Simulation summary

| compound | symmetry | system | theory | contact hyperfine field at Fe [T] |
|---|---|---|---|---|
| Ba₂Fe₂Al₂H₁₃ | P1 | element: Fe | r²SCAN, contact part | 0.60 |